Formula & Space group & System & Method & Remark & Result \\
\hline
Zr3Te2Se & R32 & - & hybrid DFT (HSE06) & - & shear modulus (Hill average) 67.69 GPa; Young's modulus (Hill average) 168.9 GPa; highest zone-centre vibration of the computed cell 240.0 cm⁻¹; energy of mixing from ZrTe and ZrSe in the P-6m2 structure 45.15 meV/atom; Poisson's ratio (Hill average) 0.248; longitudinal speed of sound in a polycrystal 5.190 km/s \\
K6B2As3P & P1 & - & DFT (r2SCAN) & - & volume 31 Å³ per atom \\
intermetallic Sc4TiNbIn6 & I4/mmm & - & DFT-PBEsol & doubtful: two programs disagree under PBEsol & net magnetic moment 0.1 μB per atom \\
intermetallic TaIrNiAl & R3m & - & AM05 & - & density of states within about 0.4 eV of the Fermi level 0.694 states/eV per atom \\
ZnGa2STe2Se & P1 & -0.8% biaxial strain in the (100) plane & DFT (r2SCAN) & - & lowest optical phonon at the zone centre (negative if imaginary) 67.35 cm⁻¹; mean electronic relative permittivity 7.612; long-wavelength refractive index (mean over directions) 2.759 \\
LaBiO2Se & P21/m & -3% uniaxial strain along [001] & DFT-PBEsol & - & energy relative to the unstrained cell 6.413 meV/atom; uniaxial stress, positive in tension -3.272 GPa \\
Sr4BaS5 (strontium barium sulfide) & I4/mmm & - & r2SCAN+D4 & - & mean electron effective mass 0.45 electron masses \\
Ge7Si & Cm & - & DFT (LDA) & without LO-TO splitting & highest zone-center phonon frequency 394 cm⁻¹ \\